First-principles data

## gas-phase silylation Cu(dmap)2 + SiHCl3 → Cu(SiCl3)(dmap) + Hdmap, Hdmap: 1-dimethylamino-2-propanol, dmap: 1-dimethylamino-2-propoxide
PW6B95-D3(BJ)//ωB97X-D3(BJ) results
remark: not checked against measurements
transition-state enthalpy at 298 K relative to the separated reactants, doublet path, step 1 of 2: 12.8 kJ/mol

## CHCHCCHCCH_ads on rhodium (100)
rev-vdW-DF2 results
remark: this method missed its lab check
formation energy referenced to gas-phase CH4 and H2: 4.99 eV

## uncoated hexagonal La2O3 (0001), ordered monolayer of the carboxylic acid C5H10O2 (R-COOH → RCOO* + H*, R = butyl, H* on a surface anion), 4.99 molecules/nm², 2 per cell
optB88-vdW on rev-vdW-DF2 geometries results
remark: not checked against measurements; includes a rearrangement of the surface
grafting energy per molecule from the vapour onto the ungrafted surface (favourable when negative): -2.29 eV

## substitutional magnesium on an zirconium site in a-Ru50Zr50, arithmetic mean over sites
r²SCAN results
remark: not checked against measurements; a learned potential made the glass; only 1 site gave a value
substitutional formation energy referenced to bulk Mg and bulk Zr: 1.16 eV

## germanium vacancy near the interface of SiO2 with the (001) surface of relaxed Si0.25Ge0.75, Si0.25Ge0.75 side of interface 2, d = 9.0 Å, NN = 3 Ge + 1 Si
HSE06 results
remark: one site in one model; a nearby site is lower; a lower state of another sort isn't counted; not converged with the cell's size; this method missed its lab check
position of the vertical -1 → -2 level above the top of the valence band of Si0.25Ge0.75: 0.67 eV
reorganization energy in the final charge state, q = -1 → -2: 0.30 eV
position of the vertical -2 → -1 level above the top of the valence band of Si0.25Ge0.75: 0.19 eV
reorganization energy in the final charge state, q = -2 → -1: 0.18 eV
offset ΔQ of the potential energy minima in the configuration coordinate diagram, -1/-2: 7.7 amu^½ Å

## combined attack of HF and H3O⁺ on an InCl2(H2O)-NHIn(OH)2(H2O) cluster representing InN with In–N bond rupture in aqueous medium, 3 additional explicit water molecules, 1 M preassociated etchant, incoming ligand binds to the metal first
ωB97M-V/C-PCM//B3LYP-D4 results
remark: this method missed its lab check; a structure keeps a stray imaginary mode; includes the metal's uptake of water; the metal may hold too few waters; forms with a further bridge, which can be much lower, were left out
Gibbs free energy of the product complex relative to the separated reactants at 25 °C: -177.0 kJ/mol

## PdSi (Pnma), free-standing 1.36 nm diameter [010] nanowire, 34 atoms per repeat, as Pd17Si17
r²SCAN results
fractional coordination loss 1 − ⟨Z⟩/Z_bulk of the ideal cut (neighbors within 2.93 Å): 20 %
fraction of undercoordinated atoms in the ideal bulk-cut structure: 53 %

## monoclinic hafnium(IV) oxide (P2_1/c, #14), hydrogen at an interstitial site adjacent to a substitutional calcium impurity at the hafnium site (H_i–Ca_Hf), charge 0, spin 1/2, about C1 symmetry, nucleus: O with 3 Hf at 2.10 to 2.15 Å and 1 O at 2.31 Å, 2.31 Å from the atom with the most spin
HSE06 results
remark: this charge is never the stable one
¹⁷O principal hyperfine coupling constant (smallest in magnitude): 0.00 MHz
¹⁷O A-tensor eigenvalue of intermediate magnitude: 0.97 MHz
largest-magnitude principal value of the ¹⁷O hyperfine tensor: -160 MHz
core-polarization contribution to the ¹⁷O isotropic hyperfine coupling constant: 45.6 MHz

## diffusion of the interstitial H along the (211) twin boundary in C11b MoSi2
r²SCAN results
remark: not checked against measurements
segregation energy of the defect from the MoSi2 lattice interior (negative = trapped at the boundary): -0.66 eV

## indium zinc oxide (amorphous, 2 In per 1 Zn), In atom (bonded to 5 O and 1 H; to 5 O without the defect; 1.92 Å from the defect) at interstitial H (charge -1; as H on metal; nearest metals In at 1.8 Å, In at 1.9 Å, Zn at 2.9 Å, In at 3.0 Å and In at 3.2 Å)
r²SCAN results
remark: not checked against measurements; a learned potential made the glass; usually not the lowest form at this charge; without the cell's charged background, about 0.2 eV higher per unit of positive charge; with the core hole its sign may differ
initial-state In 1s core-level shift (CLS) from the mean In binding energy in the defect-free film: -0.02 eV
initial-state chemical shift of the In 1s XPS binding energy from the same atom's defect-free value: -0.01 eV

## Pt (Fm-3m), Pd on Pt's site next to a vacancy of Pt, in the lowest form on its migration path
PBEsol results
remark: a rival form or path lies close; this method missed its lab check
relaxation volume: -7.3 Å^3

## interstitial O near the interface of SiO2 on the polar faces of Al0.25Ga0.75N, 0.3 Å into the amorphous SiO2 from interface 2, the N face, (000-1), of Al0.25Ga0.75N against SiO2, bonded to 1 Ga + 1 O + 1 Si at charge +2, bonded to 1 Ga + 1 Si at charge -2
TASK results
remark: one site in one model; shallow levels aren't counted; the defect moves or rebonds away from this site; its depth differs with its charge
most stable defect charge state with the Fermi energy at the valence-band maximum of Al0.25Ga0.75N: 0.00 e
stable defect charge state at EF = EC of Al0.25Ga0.75N: -2 e

## gaseous P(NMe2), name: (dimethylamido)phosphorus
binary-encounter-Bethe (BEB) theory on G0W0 levels//ωB97X-D3(BJ) results
remark: this method missed its lab check
maximum total electron-impact ionization cross section: 12.6 Å²

## diffusion of the interstitial N along the coincidence interface of NiAl(110) with two sheets of graphene, matched at 9:20 surface cells, rotated by 30°, graphene strained by 0.8% and -1.2%
rev-vdW-DF2 results
remark: the same calculation in r2SCAN missed its lab check; an idealized interface
segregation energy of the defect from the NiAl lattice interior (negative = trapped at the boundary): -1.54 eV

## Ge diffusion along the Σ3(111)[1-10] symmetric tilt GB in fcc Cu
PBEsol results
remark: the same calculation in r2SCAN missed its lab check
activation energy for diffusion along [1-10] (including any defect formation energy): 1.88 eV
activation energy for diffusion along [11-2] (including any defect formation energy): 1.88 eV
activation energy difference relative to bulk diffusion, along the easiest direction: 0.01 eV
activation energy of the triple product sδD_gb minus that of bulk diffusion (easiest direction): -0.01 eV

## elementary step Ru(cyclo[CCHCHCHCH])(CH3)(CO)2(ads) → Ru(CH3)(CO)2(ads) + cyclo[CCHCHCHCH](ads) on the Ru(0001) surface
harmonic transition-state theory on r2SCAN+rVV10//rev-vdW-DF2 results
remark: the same calculation in rev-vdW-DF2 missed its lab check on barriers; a ligand is bound by another atom than usual; an adsorbate's ring lies on the surface, and has nearly left its metal
log10(k1/s⁻¹), forward step, T = 200 °C: 2.2
log10(k1/s⁻¹), forward step, T = 300 °C: 4.0
log10(k1/s⁻¹), forward step, T = 400 °C: 5.4

## Si (Fd-3m), Cr on Si's site at the perfect 60° dislocation, Burgers vector 1/2⟨110⟩, line along ⟨110⟩, glide plane (111), core structure: glide set, with a 5/7 ring and its core atoms paired along the line, one defect per 15.4 Å of line
HSE06 on r2SCAN geometries results
remark: the same calculation in r2SCAN missed its lab check
binding energy to the dislocation in charge state 0 (positive = attractive): 1.43 eV

## amorphous In-Ga-Zn oxide (In:Ga:Zn = 1:4:1), O atom (of those within 4 Å) whose 1s level changes most at interstitial H (charge -1)
r²SCAN results
remark: such values missed their lab check; a learned potential made the glass; some sites include a lasting rearrangement of the glass; most sites probably have a lower form
mean magnitude of the ¹⁷O quadrupolar coupling constant C_Q over the 3 sites coordinated by 2 In and 1 Ga: 5.43 MHz
mean magnitude of the ¹⁷O quadrupolar coupling constant C_Q over the 4 sites coordinated by 1 In and 2 Ga: 4.27 MHz
¹⁷O NQCC magnitude abs(C_Q), averaged over the 4 sites where it is bonded to 1 In, 2 Ga and 1 Zn: 2.71 MHz

## pre-reactive complex for the protonolysis reaction Sn(NH2)Cl3 + NH3 → Sn(NH2)2Cl2 + HCl in the gas phase, singlet state
ωB97X-D3(BJ) results
d(H–Cl) for the bond formed by the reaction: 2.90 Å
H-Cl Mayer bond order (bond formed by the reaction): 0.00

## a-SiO2 (4.1 OH/nm²), band of the C-C stretch of CH bonded to two C and Ru (the lower in wavenumber of 2 such; one mode per cell) at the reacting site before the step O-H* + O-Ru(C5H5)* → (O)2Ru* + CpH (earlier: RuCp2 binds at O-H and loses Cp as CpH), 1.5 nm² surface cell
PBEsol results
remark: not checked against measurements; one small patch, and a learned potential made the glass; rough, from few k-points
in-plane IR intensity per cell (x + y): 9.7 km/mol

## C (Fd-3m), Al on C's site next to Si on C's site, in its lowest form at each charge
r²SCAN results
remark: the pair may not be bound
P_min (q = 0), lowest principal value of the elastic dipole tensor Pij (P > 0 for expansion): 29.1 eV
middle principal value of the elastic dipole tensor Pij at q = 0 (positive = expands the crystal): 61.5 eV
maximum eigenvalue of the elastic dipole tensor Pij for q = 0 (positive = expansive): 61.5 eV

## bare Ta(110) facet, reaction ZnEt* → Zn* + Et* (further dissociation; following ZnEt2 → ZnEt* + Et*; the grafted Zn is bonded to three Ta of the surface), 1.23 nm² supercell
rev-vdW-DF2//r2SCAN+rVV10 results
remark: not checked against measurements
energy of reaction: -0.23 eV
ΔEr (product at best site found): -0.62 eV

## H loss from cyclo[CH2CH2CH2CH2CHCH]* to the surface, giving cyclo[CH2CH2CH2CHCHCH]* + H*, on Ir(100)
rev-vdW-DF2 results
remark: not checked against measurements
ΔE_rxn (species adsorbed separately): -0.60 eV

## Ti2CN (I41/amd), Fe migration by the vacancy mechanism, an ordered alloy, on Ti's site, paired with a vacancy of Ti
optB86b-vdW on r2SCAN geometries results
remark: the same calculation in r2SCAN missed its lab check
activation energy of diffusion at a fixed vacancy concentration: 3.44 eV

## Ge(100)-(2×1):H with H–Ge–Ge–H dimers, surface Ge atom (bonded to 3 Ge, and to O of the adsorbate; 0.1 Å below the adsorbate-free surface's top heavy atom) beside reacted O3 (turned into HO3 (with H from the slab, on Ge)), areal coverage of 0.78 per square nanometer
r2SCAN+rVV10 results
remark: other products may be lower
Ge-Ge bond length (min): 2.44 Å
longest Ge-Ge bond distance: 2.51 Å
length of the Ge-O bond to the adsorbed species: 1.84 Å

## tungstenite (tungsten(IV) sulfide) (P6_3/mmc, #194), substitutional carbon impurity at the sulfur site adjacent to a substitutional carbon impurity at the sulfur site (C_S–C_S), 2H polytype, at the measured lattice, charge 0, D3h symmetry, atom: the other of the defect's two C, with 1 C and 3 W as neighbours
r²SCAN results
highest local vibrational mode (LVM) frequency with only this atom allowed to move: 693 1/cm
middle principal Einstein frequency of the atom with the rest of the lattice held fixed: 686 1/cm
lowest vibrational wavenumber from the single-atom partial Hessian (all other atoms frozen): 610 1/cm

## La2Hf2O7 (amorphous), reaction La-O + H2O → La-OH + H-O of one molecule with one La-O bond, one reaction site selected for a low transition state, bond length 2.42 Å, 6 O on the attacked La, 1 Hf and 2 La on the leaving O, angles to that bond at O of 104° and 131°
rev-vdW-DF2 on r2SCAN+rVV10 geometries results
remark: not checked against measurements; a learned potential made the glass; other bonds change too; the search is unsure in glasses with a metal; the energy may include a settling of the glass
reactant complex energy with respect to the isolated molecule and the empty glass: -0.82 eV

## gaseous RhCp(vtms)(CO), name: carbonyl(cyclopentadienyl)(vinyltrimethylsilane)rhodium
binary-encounter-Bethe (BEB) theory on Hartree-Fock orbitals with an ωB97M-V threshold results
remark: not checked against measurements
k_ion (Maxwellian electrons, kBT = 2 eV): 1.1e-15 m³/s
k_ion (Maxwellian electrons, kBT = 3 eV): 7.6e-15 m³/s
k_ion (Maxwellian electrons, kBT = 5 eV): 4.5e-14 m³/s
k_ion (Maxwellian electrons, kBT = 10 eV): 2.3e-13 m³/s

## 1L WSe2 covered by amorphous HfO2, O atom (bonded to 3 Hf at 1.99 to 2.17 Å; 0.2 Å from the defect's centre; 6.2 Å into the amorphous HfO2 from the interface) at an O vacancy (charge +2; 6.4 Å into the amorphous HfO2 from the interface) in a stack
PBEsol ΔSCF on HSE06+D3(BJ) geometries results
remark: atoms' shifts narrowly missed their lab check; one small model of the interface; includes a wider rearrangement of the stack; an unsure alignment; atoms move off their sites; the defect has rebonded away from its first site
change in the same atom's O 1s binding energy on introducing the defect: 0.33 eV
initial-state component of the O 1s CLS vs. the same atom in the defect-free cell: 0.28 eV
O 1s ΔBE, final-state part (with defect minus without, same atom): 0.05 eV

## α-aluminum(III) oxide, aluminum interstitial (Al_i), N↑ − N↓ equivalent to 0 μB at q = +1 and 1 μB at q = 0, higher-lying local minimum at q = +1
HISS results
remark: a lower electronic state was found; other motions may carry the capture; from an extrapolated curve; such barriers missed their lab check, and real ones can be far lower
Marcus hole-capture barrier, q = 0: 2.44 eV

## parallel bilayer of Sb2Te3 in AbCaB BcAbC stacking, site letters run upward through the stack, cations lowercase and anions uppercase
r2SCAN+rVV10 results
remark: not checked against measurements
energy relative to AbCaB CaBcA stacking: 134.83 meV per unit cell
distance from the top atomic plane of the lower layer to the bottom atomic plane of the upper layer: 3.963 Å

## the reaction AlH(CH3)2* → AlH(CH3)* + CH3* on Al-terminated γ-TiAl(110) precovered with 17.5 Al per nm², 1.37 nm² cell
harmonic transition-state theory on rev-vdW-DF2 results
remark: this method missed its lab check on clean surfaces' barriers; an adsorbed state may be short-lived; the barrier may be far too high, as the top wasn't joined to the reactant; no saddle, as the path falls straight to the products
log10(k1/s⁻¹), forward step, T = 200 °C: 8.0
log10(k1/s⁻¹), forward step, T = 300 °C: 8.7
log10(k1/s⁻¹), forward step, T = 400 °C: 9.2